First-principles data

Crystal & Symmetry & Method & Formation energy [eV per atom] \\
\hline
Sc$_{4}$HfTiIn$_{6}$ & I4/mmm, #139 & MACE-MPA-0 (machine-learned potential) & -0.33 \\